Q: What does PET-OMAD-S (machine-learned potential) give for In2AlNAs2 (P-3m1)?
A: The formation energy from the elements is 0.1 eV atom⁻¹.

Q: What does DFT (r2SCAN) give for Na2BaSrB2O6 (C2/m) (C2/m order with 40% unlike pairs)?
A: The formation energy from the elements is -2.8 eV atom⁻¹.

Q: What does DFT (PBEsol) give for InAl4PSb4 (R3m)?
A: The formation energy from the elements is -0.1 eV atom⁻¹.

Task: estimate the PET-OMat-S (machine-learned potential) result for Co6HfTiNbSi6 (Fmm2).
Answer: formation energy from the elements -0.6 eV atom⁻¹

Q: What does hybrid DFT (HSE06) give for Fe7Sn7F34 (C2/m) (remark: not the ground state)?
A: The formation energy from the elements is -2.5 eV atom⁻¹.

Task: estimate the PBEsol+D3(BJ) result for C9Cl5N (P-1) (remark: doubtful: it includes the strain energy of another functional's geometry).
Answer: formation energy from the elements 0.3 eV atom⁻¹

Q: What does DFT (r2SCAN) give for Cd4HfGeO8 (C2/m)?
A: The formation energy from the elements is -1.9 eV atom⁻¹.

Q: What does PET-OMat-S (machine-learned potential) give for Ti5Tl3 (Cmmm)?
A: The formation energy from the elements is 0.1 eV atom⁻¹.

Task: estimate the DFT (r2SCAN) result for Ti7Co (Im-3m).
Answer: formation energy from the elements 0.1 eV atom⁻¹

Task: estimate the SevenNet-l3i5 (machine-learned potential) result for YInPt2O7 (Imma).
Answer: formation energy from the elements -1.5 eV atom⁻¹

Q: What does SevenNet-0 (machine-learned potential) give for LiCoN (Pmn21)?
A: The formation energy from the elements is -0.3 eV atom⁻¹.

Task: estimate the MACE-MPA-0 (machine-learned potential) result for Pd6Ag2B (Fm-3m).
Answer: formation energy from the elements -0.2 eV atom⁻¹

Task: estimate the DFT (r2SCAN) result for TaNiSi3 (P2/m).
Answer: formation energy from the elements -0.2 eV atom⁻¹

Task: estimate the DFT (LDA) result for MgIrRhAl (F-43m).
Answer: formation energy from the elements -0.8 eV atom⁻¹

Task: estimate the DFT (PBEsol) result for TiPtO4 (P2/m).
Answer: formation energy from the elements -1.9 eV atom⁻¹

Q: What does SevenNet-0 (machine-learned potential) give for Hf2SiGeO8 (Pmma)?
A: The formation energy from the elements is -2.8 eV atom⁻¹.